1. InSb5Te9 [P3m1]: rVV10 calculated gap between the highest occupied and lowest unoccupied levels 0.000 eV